Formula  Symmetry  Functional  Result
Ni2HfP2  P-3m1  DFT-r2SCAN  interband ε2 (3 eV) 13; interband ε2 (5 eV) 9.9
Au2SrSb  Cmcm  DFT-r2SCAN  interband ε2 (0.5 eV) 16; interband ε2 (0.75 eV) 14; interband ε2 (1 eV) 17; interband ε2 (1.25 eV) 15; interband ε2 (1.5 eV) 19; interband ε2 (2 eV) 16
Rh2Ni2Ca3As4  P-3m1  DFT-r2SCAN  interband ε2 (3 eV) 6.1; interband ε2 (5 eV) 5.8
V5CP2  Pbam  DFT-r2SCAN  interband ε2 (0.5 eV) 81; interband ε2 (0.75 eV) 65; interband ε2 (1 eV) 56; interband ε2 (1.25 eV) 39; interband ε2 (1.5 eV) 32; interband ε2 (2 eV) 27
AlGa2La  Ama2  DFT-r2SCAN  interband ε2 (3 eV) 13; interband ε2 (5 eV) 10
rock salt VN  Fm-3m  DFT-r2SCAN  interband ε2 (0.5 eV) 27; interband ε2 (0.75 eV) 24; interband ε2 (1 eV) 21; interband ε2 (1.25 eV) 20; interband ε2 (1.5 eV) 11; interband ε2 (2 eV) 10
CuRuLa  Imma  DFT-r2SCAN  interband ε2 (3 eV) 19; interband ε2 (5 eV) 8.7
Rb2NaO8  C2/m  DFT-r2SCAN  interband ε2 (0.5 eV) 6.7; interband ε2 (0.75 eV) 1.3; interband ε2 (1 eV) 2.1; interband ε2 (1.25 eV) 1.4; interband ε2 (1.5 eV) 0.16; interband ε2 (2 eV) 0.00
InCu5Pt6  P2/m  DFT-r2SCAN  interband ε2 (0.5 eV) 53; interband ε2 (0.75 eV) 37; interband ε2 (1 eV) 30; interband ε2 (1.25 eV) 26; interband ε2 (1.5 eV) 21; interband ε2 (2 eV) 15
RhRuLa2P2O2  P-4m2  DFT-r2SCAN  interband ε2 (3 eV) 10; interband ε2 (5 eV) 4.8
SnTi2Sc  Cmcm  DFT-r2SCAN  interband ε2 (3 eV) 11; interband ε2 (5 eV) 7.7
IrLaP  P213  DFT-r2SCAN  interband ε2 (0.5 eV) 37; interband ε2 (0.75 eV) 23; interband ε2 (1 eV) 22; interband ε2 (1.25 eV) 18; interband ε2 (1.5 eV) 17; interband ε2 (2 eV) 24
Zn8Au5Pd  I-4  DFT-r2SCAN  interband ε2 (3 eV) 4.7; interband ε2 (5 eV) 4.0
Ru2Rh3  C2/m  DFT-r2SCAN  interband ε2 (3 eV) 19; interband ε2 (5 eV) 3.9
Mg8Pt2Au  Immm  DFT-r2SCAN  interband ε2 (3 eV) 8.2; interband ε2 (5 eV) 3.0
La3Pd3In2Sn  Amm2  DFT-r2SCAN  interband ε2 (0.5 eV) 39; interband ε2 (0.75 eV) 29; interband ε2 (1 eV) 27; interband ε2 (1.25 eV) 30; interband ε2 (1.5 eV) 30; interband ε2 (2 eV) 19
CrMo2W  P4/mmm  DFT-r2SCAN  interband ε2 (0.5 eV) 70; interband ε2 (0.75 eV) 101; interband ε2 (1 eV) 50; interband ε2 (1.25 eV) 35; interband ε2 (1.5 eV) 30; interband ε2 (2 eV) 30
Ga2Ni4ZrY  P-6m2  DFT-r2SCAN  interband ε2 (0.5 eV) 78; interband ε2 (0.75 eV) 37; interband ε2 (1 eV) 18; interband ε2 (1.25 eV) 19; interband ε2 (1.5 eV) 22; interband ε2 (2 eV) 15
InAgS2  P3m1  r2SCAN+rVV10  interband ε2 (0.5 eV) 5.1; interband ε2 (0.75 eV) 3.3; interband ε2 (1 eV) 1.5; interband ε2 (1.25 eV) 1.3; interband ε2 (1.5 eV) 1.4; interband ε2 (2 eV) 1.5
Co2ZrSc  P4/mmm  DFT-r2SCAN  interband ε2 (3 eV) 19; interband ε2 (5 eV) 10
ordered LaTe0.8S0.2  I4/mmm  r2SCAN+rVV10  interband ε2 (0.5 eV) 37; interband ε2 (0.75 eV) 26; interband ε2 (1 eV) 9.0; interband ε2 (1.25 eV) 4.9; interband ε2 (1.5 eV) 3.5; interband ε2 (2 eV) 3.5
PdZrSi3  P2/m  DFT-r2SCAN  interband ε2 (0.5 eV) 54; interband ε2 (0.75 eV) 54; interband ε2 (1 eV) 34; interband ε2 (1.25 eV) 28; interband ε2 (1.5 eV) 26; interband ε2 (2 eV) 23
SrAu9Al2  I41/amd  DFT-r2SCAN  interband ε2 (0.5 eV) 168; interband ε2 (0.75 eV) 77; interband ε2 (1 eV) 45; interband ε2 (1.25 eV) 25; interband ε2 (1.5 eV) 16; interband ε2 (2 eV) 7.5
VCo3Ni4  I4/mmm  DFT-r2SCAN  interband ε2 (0.5 eV) 43; interband ε2 (0.75 eV) 46; interband ε2 (1 eV) 45; interband ε2 (1.25 eV) 51; interband ε2 (1.5 eV) 61; interband ε2 (2 eV) 43
RuCa4  Ibam  r2SCAN+rVV10  interband ε2 (3 eV) 4.7; interband ε2 (5 eV) 2.5
SnGaAu5  P4/mmm  DFT-r2SCAN  interband ε2 (0.5 eV) 117; interband ε2 (0.75 eV) 67; interband ε2 (1 eV) 41; interband ε2 (1.25 eV) 31; interband ε2 (1.5 eV) 23; interband ε2 (2 eV) 10
ZnNi3Ca2Si4  P-4m2  DFT-r2SCAN  interband ε2 (3 eV) 8.0; interband ε2 (5 eV) 7.6
ReNb4  R-3m  DFT-r2SCAN  interband ε2 (3 eV) 21; interband ε2 (5 eV) 21
Hf4C3  R-3m  DFT-r2SCAN  interband ε2 (0.5 eV) 27; interband ε2 (0.75 eV) 30; interband ε2 (1 eV) 24; interband ε2 (1.25 eV) 21; interband ε2 (1.5 eV) 17; interband ε2 (2 eV) 16
Zn3In2Ga4  Fmmm  DFT-r2SCAN  interband ε2 (3 eV) 6.2; interband ε2 (5 eV) 1.4
Pb2AgSrCl8  P2/m  r2SCAN+rVV10  interband ε2 (3 eV) 0.91; interband ε2 (5 eV) 2.1
Zn8Ir2Ni  Immm  DFT-r2SCAN  interband ε2 (0.5 eV) 75; interband ε2 (0.75 eV) 45; interband ε2 (1 eV) 31; interband ε2 (1.25 eV) 23; interband ε2 (1.5 eV) 25; interband ε2 (2 eV) 20